DFT results

compound & case & method & remark & result \\
\hline
OH-terminated α-cristobalite SiO$_2$(101) bearing 4.9 single Si–OH groups per square nanometer & surface O atom (bonded to H and Si, and to Al of the adsorbate; 0.1 Å below the adsorbate-free surface's top heavy atom) beside the adsorbed product of the step O-H* + O-AlCl2* → (O)2AlCl* + HCl (earlier: AlCl3 monomer binds at O-H and loses Cl as HCl), 0.61 nm⁻² coverage & r2SCAN ΔSCF on r2SCAN+rVV10 geometries & its lab check passed, but had no case like this; the product may have lower forms & O 1s binding energy (referenced to the vacuum level of the adsorbate-free surface, calibrated to one measured line) 540.53 eV; O 1s binding energy shift relative to the substrate peak 2.56 eV; initial-state part of BE(O 1s) − BE(substrate O 1s) 2.06 eV; core-hole screening contribution to the O 1s BE shift relative to the substrate signal 0.50 eV \\
pristine monoclinic HfO$_2$(001) & surface O atom (bonded to 2 Hf, and to Si of the adsorbate; level with the adsorbate-free surface's top heavy atom) beside intact adsorbed SiH4, 0.95 nm⁻² coverage & r2SCAN ΔSCF on r2SCAN+rVV10 geometries & its lab check passed, but had no case like this; the surface is metastable, as it has a lower form; at best metastable, as a reacted form is lower; a bond of the surface opens & O 1s binding energy (referenced to the vacuum level of the adsorbate-free surface, calibrated to one measured line) 536.83 eV; O 1s binding energy shift relative to the substrate peak 0.78 eV; initial-state part of BE(O 1s) − BE(substrate O 1s) 0.34 eV; core-hole screening contribution to the O 1s BE shift relative to the substrate signal 0.44 eV \\
bare InAs(110) surface & O atom (in OH; bonded to H, and to In of the surface) of the adsorbed product of the step H2O → OH* + H* (H2O dissociates at a bond to H), 0.64 nm⁻² coverage & r2SCAN ΔSCF on r2SCAN+rVV10 geometries & its lab check passed, but had no case like this; the product may have lower forms & O 1s binding energy (referenced to the vacuum level of the adsorbate-free surface, calibrated to one measured line) 534.47 eV \\
bare MgO(100) & surface O atom (bonded to 4 Mg, and to Hf of the adsorbate; 0.4 Å above the adsorbate-free surface's top heavy atom) beside intact adsorbed Hf(NEtMe)4, coverage 0.71 per nm² & r2SCAN ΔSCF on r2SCAN+rVV10 geometries & its lab check passed, but had no case like this & O 1s binding energy (referenced to the vacuum level of the adsorbate-free surface, calibrated to one measured line) 534.07 eV; O 1s binding energy shift relative to the substrate peak 0.20 eV; initial-state part of BE(O 1s) − BE(substrate O 1s) 0.81 eV; core-hole screening contribution to the O 1s BE shift relative to the substrate signal -0.61 eV \\
bare In$_{0.5}$Ga$_{0.5}$As(110) surface & O atom (in O2; bonded to O, and to Ga of the surface) of reacted O3 (split into O2 (on As and Ga) and O (on As and Ga)), 0.69 nm⁻² coverage & HSE06 ΔSCF on r2SCAN+rVV10 geometries & its lab check passed, but had no case like this; the alloy is an ordered stand-in; other products may be lower; less sure, as electrons probably drifted into a level that the hole pulls down & O 1s binding energy (referenced to the vacuum level of the adsorbate-free surface, calibrated to one measured line) 536.02 eV \\
hydroxylated β-Ga$_2$O$_3$(010) (5.8 terminal OH/nm², 5.8 bridging OH/nm²) & surface O atom (bonded to 2 Ga, and to Zn of the adsorbate; 2.0 Å below the adsorbate-free surface's top heavy atom) beside the adsorbed product of the step O-ZnEt* + H2O → O-Zn(OH)* + C2H6 (earlier: ZnEt2 binds at O-H and loses Et as C2H6), 0.73 nm⁻² coverage & PBEsol ΔSCF on r2SCAN+rVV10 geometries & its lab check passed, but had no case like this; the product may have lower forms & O 1s binding energy (referenced to the vacuum level of the adsorbate-free surface, calibrated to one measured line) 535.37 eV; O 1s binding energy shift relative to the substrate peak -0.40 eV \\
ZrO$_2$(-111) (monoclinic, hydroxylated, bridging OH at 4.5 nm⁻²) & surface O atom (bonded to H and Zr, and to Hf of the adsorbate; donating an H bond to O; 0.9 Å above the adsorbate-free surface's top heavy atom) beside reacted Hf(NEt2)4 (turned into C16H41HfN4 (with H from the slab, on O)), 0.56 nm⁻² coverage & HSE06 ΔSCF on r2SCAN+rVV10 geometries & its lab check passed, but had no case like this; other products may be lower & O 1s binding energy (referenced to the vacuum level of the adsorbate-free surface, calibrated to one measured line) 535.58 eV; O 1s binding energy shift relative to the substrate peak 0.95 eV \\
clean bixbyite In$_2$O$_3$(111) surface & surface O atom (bonded to H and 3 In; 0.1 Å above the adsorbate-free surface's top heavy atom) beside reacted HF (split into F (on In) and H (on O)), 0.56 nm⁻² coverage & PBEsol ΔSCF on r2SCAN+rVV10 geometries & its lab check passed, but had no case like this; other products may be lower & O 1s binding energy (referenced to the vacuum level of the adsorbate-free surface, calibrated to one measured line) 537.12 eV; O 1s binding energy shift relative to the substrate peak 2.01 eV \\
clean C54-TiSi$_2$(001) & O atom (bonded to Si and Ti of the surface) of reacted SOCl2 (split into S (on Si and Ti), O (on Si and Ti) and 2 × Cl (on Ti)), 0.64 nm⁻² coverage & PBEsol ΔSCF on r2SCAN+rVV10 geometries & its lab check passed, but had no case like this; the thin slab distorts; the surface is metastable, as it has a lower form; other products may be lower & binding energy of the O 1s photoemission line (zero at the Fermi level, calibrated using one measured line) 529.96 eV \\
hydroxylated h-La$_2$O$_3$(0001) with 10.0 OH nm⁻² & surface O atom (bonded to 3 La, and to Al of the adsorbate; 0.4 Å below the adsorbate-free surface's top heavy atom) beside the adsorbed product of the step O-H* + O-AlMe2* → (O)2AlMe* + CH4 (earlier: AlMe3 monomer binds at O-H and loses Me as CH4), 0.83 nm⁻² coverage & PBEsol ΔSCF on r2SCAN+rVV10 geometries & its lab check passed, but had no case like this; one of several forms of this termination; the surface is metastable, as it has a lower form; the product may have lower forms; a little less sure, as it converged slowly & O 1s binding energy (referenced to the vacuum level of the adsorbate-free surface, calibrated to one measured line) 532.83 eV \\
O-covered Ir(111) (0.25 ML, fcc sites, 2×2) & surface O atom (bonded to Ir, and to C and Ir of the adsorbate; 0.8 Å above the adsorbate-free surface's top heavy atom) beside intact adsorbed (1,3-cyclohexadiene)(methylcyclopentadienyl)iridium, 0.98 nm⁻² coverage & RPBE ΔSCF on r2SCAN+rVV10 geometries & its lab check passed, but had no case like this; partly dissociated, with a bond stretched by over 18%; a bond of the surface opens & binding energy of the O 1s photoemission line (zero at the Fermi level, calibrated using one measured line) 530.71 eV \\
(10-10)-oriented β-Si$_3$N$_4$ with surface concentrations of 4.5 × 10¹⁴ NH$_2$/cm² and 4.5 × 10¹⁴ NH/cm² & O atom (in O2; bonded to O, and to Si of the surface; accepting an H bond from N) of reacted O3 (split into H2NO (with NH2 from the slab, with no bond to the surface) and O2 (on Si)), 0.76 nm⁻² coverage & r2SCAN ΔSCF on r2SCAN+rVV10 geometries & its lab check passed, but had no case like this; other products may be lower; less sure, as electrons probably drifted into a level that the hole pulls down & O 1s binding energy (referenced to the vacuum level of the adsorbate-free surface, calibrated to one measured line) 536.86 eV \\
hydroxylated wurtzite ZnO(0001) with a bridging OH density of 5.6 × 10¹⁴ cm⁻² & O atom (in C2H6InO; bonded to H and In, and to Zn of the surface) of the adsorbed product of the step O-InEt2* + H2O → O-InEt(OH)* + C2H6 (earlier: InEt3 binds at O-H and loses Et as C2H6), 0.92 nm⁻² coverage & HSE06 ΔSCF on r2SCAN+rVV10 geometries & its lab check passed, but had no case like this; the slab has an unscreened polarization field; the slab's own field lowers the top's lines by roughly 0.2 eV against the substrate's; the product may have lower forms & O 1s binding energy (referenced to the vacuum level of the adsorbate-free surface, calibrated to one measured line) 534.61 eV; O 1s binding energy shift relative to the substrate peak 1.50 eV \\
bare Si(111), with adatoms and rest atoms (2×2) & O atom (in C2H4O2; bonded to H and C) of reacted acetic acid (inserted into a surface Si-Si bond), coverage 0.65 per nm² & HSE06 ΔSCF on r2SCAN+rVV10 geometries & the real surface's full reconstruction is left out; other products may be lower & O 1s binding energy (referenced to the vacuum level of the adsorbate-free surface, calibrated to one measured line) 536.58 eV \\
bare Cu$_2$O(111) surface & surface O atom (bonded to 3 Cu, and to Si of the adsorbate; 0.1 Å above the adsorbate-free surface's top heavy atom) beside reacted Si(nPr)Cl3 (split into C3H7Cl2Si (on Cu and O) and Cl (on Cu)), 0.81 nm⁻² coverage & HSE06 ΔSCF on r2SCAN+rVV10 geometries & its lab check passed, but had no case like this; another termination may be more stable; the surface is metastable, as it has a lower form; includes a rearrangement of the slab; other products may be lower & O 1s binding energy (referenced to the vacuum level of the adsorbate-free surface, calibrated to one measured line) 537.15 eV; O 1s binding energy shift relative to the substrate peak 1.47 eV \\
hydroxylated α-Al$_2$O$_3$(0001) slab carrying 15.3 bridging OH groups per square nanometer of surface & surface O atom (bonded to H and 2 Al, and to Zr of the adsorbate; level with the adsorbate-free surface's top heavy atom) beside the adsorbed product of the step O-H* + O-Zr(C5H5)(NMe2)2* → (O)2Zr(C5H5)(NMe2)* + HNMe2 (earlier: ZrCp(NMe2)3 binds at O-H and loses NMe2 as HNMe2), 0.73 nm⁻² coverage & PBEsol ΔSCF on r2SCAN+rVV10 geometries & its lab check passed, but had no case like this; the product may have lower forms & O 1s binding energy (referenced to the vacuum level of the adsorbate-free surface, calibrated to one measured line) 536.10 eV; O 1s binding energy shift relative to the substrate peak 1.76 eV \\
Ge(100)-(2×1), with one Cl on each dimer atom & O atom (in O4Ru; bonded to Ru, and to Ge of the surface; one of 2 alike) of reacted RuO4 (inserted into a surface bond), coverage 0.78 per nm² & r2SCAN ΔSCF on r2SCAN+rVV10 geometries & its lab check passed, but had no case like this; other products may be lower; less sure, as electrons probably drifted into a level that the hole pulls down & O 1s binding energy (referenced to the vacuum level of the adsorbate-free surface, calibrated to one measured line) 536.01 eV \\
W(110)/a-Al$_2$O$_3$/W(110) stack with 6.2 extra O atoms per nm² & added O atom (bonded to 3 W at 2.06 to 2.17 Å and 1 Al at 2.17 Å; 1.4 Å outside the electrode's outer plane) at interstitial O (1.4 Å outside the electrode's outer plane) in a stack & LAK ΔSCF on r2SCAN geometries & atoms' shifts narrowly missed their lab check; one small model of the interface; the stack has a lower, rebuilt form; the oxide's binding energies are probably too high & O 1s CEBE (zero at E$_F$, scale calibrated to one measured line) 530.62 eV \\
bare Cu(100) slab & O atom (in OH; bonded to H, and to 4 Cu of the surface) of the adsorbed product of the step H2O → OH* + H* (H2O dissociates at a bond to H), 0.99 nm⁻² coverage & PBEsol ΔSCF on r2SCAN+rVV10 geometries & the product may have lower forms & binding energy of the O 1s photoemission line (zero at the Fermi level, calibrated using one measured line) 531.51 eV \\
clean CoSi$_2$(111) surface with Si–Co–Si trilayer termination & O atom (bonded to W, and to Si of the surface) of intact adsorbed WOCl4, 0.91 nm⁻² coverage & RPBE ΔSCF on r2SCAN+rVV10 geometries & its lab check passed, but had no case like this; partly dissociated, with a bond stretched by over 18%; at best metastable, as a reacted form is lower & binding energy of the O 1s photoemission line (zero at the Fermi level, calibrated using one measured line) 530.85 eV \\
amorphous InGaZnO4 with 6.9 OH per nm² & surface O atom (bonded to Ga, and to W of the adsorbate; 0.6 Å below the adsorbate-free surface's top heavy atom) beside the adsorbed product of the step O-W(NtBu)2(NMe2)* + H2O → O-W(NtBu)2(OH)* + HNMe2 (earlier: W(NtBu)2(NMe2)2 binds at O-H and loses NMe2 as HNMe2), coverage 0.86 per nm² & PBEsol ΔSCF on r2SCAN+rVV10 geometries & its lab check passed, but had no case like this; one small patch, and a learned potential made the glass; the surface is metastable, as it has a lower form; the product may have lower forms & O 1s binding energy (referenced to the vacuum level of the adsorbate-free surface, calibrated to one measured line) 535.51 eV; O 1s binding energy shift relative to the substrate peak 0.87 eV \\
bare Rh(111) slab & O atom (in OH; bonded to H, and to 3 Rh of the surface) of the adsorbed product of the step H2O → OH* + H* (H2O dissociates at a bond to H), 1.01 nm⁻² coverage & PBEsol ΔSCF on r2SCAN+rVV10 geometries & the product may have lower forms & binding energy of the O 1s photoemission line (zero at the Fermi level, calibrated using one measured line) 531.39 eV \\
metal-insulator-metal structure with Pt(111) electrodes and an amorphous Al$_2$O$_3$ dielectric & O atom (bonded to 4 Al at 1.82 to 2.16 Å; 2.8 Å into the amorphous Al2O3 from the electrode's outer plane) in a stack & PBEsol ΔSCF on r2SCAN geometries & atoms' shifts narrowly missed their lab check; one small model of the interface; the oxide's binding energies are probably too high & O 1s CEBE (zero at E$_F$, scale calibrated to one measured line) 530.52 eV \\
a-Ta$_2$O$_5$ (4.7 OH/nm²) & surface O atom (bonded to Ta, and to Zr of the adsorbate; 1.0 Å below the adsorbate-free surface's top heavy atom) beside the adsorbed product of the step O-Zr(C5H5)(NMe2)2* + H2O → O-Zr(C5H5)(NMe2)(OH)* + HNMe2 (earlier: ZrCp(NMe2)3 binds at O-H and loses NMe2 as HNMe2), 0.79 nm⁻² coverage & r2SCAN ΔSCF on r2SCAN+rVV10 geometries & its lab check passed, but had no case like this; one small patch, and a learned potential made the glass; the surface is metastable, as it has a lower form; the product may have lower forms & O 1s binding energy (referenced to the vacuum level of the adsorbate-free surface, calibrated to one measured line) 534.64 eV; O 1s binding energy shift relative to the substrate peak -0.59 eV; initial-state part of BE(O 1s) − BE(substrate O 1s) -0.58 eV; core-hole screening contribution to the O 1s BE shift relative to the substrate signal -0.01 eV \\
bare AlN(10-10) surface & O atom (bonded to C, and to Al of the surface; O-C 1.33 Å, O-surface Al 1.77 Å; one of 2 alike) of intact adsorbed W(CO)6, 1.08 nm⁻² coverage & r2SCAN ΔSCF on r2SCAN+rVV10 geometries & its lab check passed, but had no case like this; at best metastable, as a reacted form is lower; a bond of the surface opens & O 1s binding energy (referenced to the vacuum level of the adsorbate-free surface, calibrated to one measured line) 535.99 eV \\
hydroxylated anatase TiO2(001), with 4.7 terminal OH per nm² & surface O atom (bonded to H and Ti, and to Al of the adsorbate; donating an H bond to O; level with the adsorbate-free surface's top heavy atom) beside intact adsorbed AlCl3, coverage 0.78 per nm² & PBEsol ΔSCF on r2SCAN+rVV10 geometries & its lab check passed, but had no case like this; the real surface's full reconstruction is left out & O 1s binding energy (referenced to the vacuum level of the adsorbate-free surface, calibrated to one measured line) 537.23 eV; O 1s binding energy shift relative to the substrate peak 1.55 eV \\
bare Co(0001) & O atom (bonded to Mo, and to 3 Co of the surface) of intact adsorbed MoOCl4, coverage 1.19 per nm² & r2SCAN ΔSCF on r2SCAN+rVV10 geometries & its lab check passed, but had no case like this; at best metastable, as a reacted form is lower & binding energy of the O 1s photoemission line (zero at the Fermi level, calibrated using one measured line) 530.43 eV \\
Mo(110)/a-SiO$_2$/Mo(110) stack with 1.8 extra O atoms per nm² & O atom (bonded to 1 Si at 1.57 Å and 1 Mg at 1.84 Å with an angle of 123°; bonded to the added Mg; 4.6 Å into the amorphous SiO2 from the electrode's outer plane) at Mg on Si's site (3.2 Å into the amorphous SiO2 from the electrode's outer plane) in a stack & PBEsol ΔSCF on r2SCAN geometries & atoms' shifts narrowly missed their lab check; one small model of the interface; the stack has a lower, rebuilt form; includes a wider rearrangement of the stack; the oxide's binding energies are probably too high & O 1s CEBE (zero at E$_F$, scale calibrated to one measured line) 530.70 eV \\